RbK2ScCl6 [R-3, no. 148]
functional: WC
remark: doubtful: it includes the strain energy of another functional's geometry
energy of mixing from K3ScCl6 and Rb3ScCl6 in the R-3 structure: 4.903 meV/atom